Simulation summary

| compound | symmetry | case | theory | remark | result | experimental value |
|---|---|---|---|---|---|---|
| Ti2Sb3S4 | P-1 | - | r2SCAN+D4 | - | average volume per atom 24 Å^3/atom | - |
| Bi4Mo2O11(O2) | No. 1 | - | HSE | - | calculated Eg 2.9 eV | - |
| CsLi2Sb | P-3m1 | - | r2SCAN+rVV10 | - | surface energy weighted by Wulff facet area fractions 0.15 J m⁻²; area fraction of the dominant facet family in the Wulff shape 67 %; equilibrium morphology flatness 3.97; elongation of the equilibrium crystal habit 1; energy of formation of a 5 nm nanocrystal -0.577 eV per atom | - |
| TiMoC2 (10-12) surface | No. 194 | - | r²SCAN | - | E_vac − EF 4.5 eV | - |
| RbKCuP | Pnma | (101) surface | r2SCAN+rVV10 | - | electron affinity (semilocal DFT) 0.74 eV; ionization energy (IE) calculated with a semilocal XC functional 1.91 eV | - |
| Gd16Si7O36(AsO4) | P1 | - | r²SCAN | - | crystal density 6.80 g cm⁻³; energy relative to competing phases 25 meV per atom; cohesive energy (E_coh) 6.80 eV per atom | - |
| HgV2O6 | No. 61 | - | r2SCAN+rVV10 | - | net spin moment 0.0 Bohr magnetons per atom | - |
| Ca3GaO | Imma | - | r²SCAN | - | net spin moment 0.0 Bohr magnetons per atom | - |
| TiTa2C3 | I4/mmm | - | r²SCAN | - | heat of formation -0.8 eV per atom | - |
| Ca17AuMo5ReO36 | No. 1 | - | r²SCAN | - | average volume per atom 14 Å^3/atom | - |
| LuPSe | No. 62 | - | r²SCAN | - | crystal density 7.87 g cm⁻³; energy relative to competing phases 44 meV per atom; cohesive energy (E_coh) 4.93 eV per atom; electronic density of states at the Fermi level N(EF) 0.01 per eV per atom | - |
| ScRhZrRuTe2 (11-20) surface | No. 160 | - | RPBE | on (11−20), next to Ru | RPBE energy barrier for dissociative chemisorption of CH4(g) 0.68 eV; RPBE transition-state energy for CH4 dissociation 0.68 eV | - |
| RbBaTa2Nb3O9 | P4mm | - | r²SCAN | - | crystal density 7.93 g cm⁻³; energy relative to competing phases 29 meV per atom; cohesive energy (E_coh) 6.68 eV per atom; electronic density of states at the Fermi level N(EF) 0.20 per eV per atom | - |
| wurtzite BP | No. 186 | - | r2SCAN+rVV10 | - | shear modulus 175 GPa; elastic modulus 391 GPa | BP (F-43m): shear modulus 136 GPa, Young's modulus 324 GPa |
| ordered Mg0.5Zn0.5BeSe2 | No. 7 | - | r²SCAN | - | crystal density 4.27 g cm⁻³; energy relative to competing phases 30 meV per atom; cohesive energy (E_coh) 3.63 eV per atom | - |
| Li2CaSiO4 (100) surface | No. 121 | - | r2SCAN+rVV10 | - | ionization energy (IE) calculated with a semilocal XC functional 8.00 eV; electron affinity (semilocal DFT) 1.79 eV | - |